triclinic ZnTlAlSe3Te (No. 1), under biaxial strain of -1% in the (001) plane by PET-MAD-S 1.6 (machine-learned potential) → softest optical mode frequency at q = 0 (negative if unstable) 57.23 cm-1
triclinic Ag2Cd2In2TeSe5 (No. 1), in the unit cell of Ag2Zn2In2TeSe5 by r2SCAN meta-GGA → softest optical mode frequency at q = 0 (negative if unstable) 13.10 cm-1
rhombohedral BaIrH6 (No. 166) by GGA-PBEsol → softest optical mode frequency at q = 0 (negative if unstable) -1342 cm-1
rhombohedral PbSnSSe (No. 166) by GGA-PBEsol → softest optical mode frequency at q = 0 (negative if unstable) 39.83 cm-1
cubic AuCaBi by HSE06 hybrid DFT → softest optical mode frequency at q = 0 (negative if unstable) 83.60 cm-1
orthorhombic CsIn2 (No. 74) by GGA-PBEsol → softest optical mode frequency at q = 0 (negative if unstable) 38.84 cm-1
rhombohedral BeCdZn2Se4 (No. 160) by GGA-PBEsol → softest optical mode frequency at q = 0 (negative if unstable) 32.92 cm-1
pyrite-type platinum diantimonide (No. 205), under biaxial strain of -0.75% in the (001) plane by r2SCAN meta-GGA → softest optical mode frequency at q = 0 (negative if unstable) 80.07 cm-1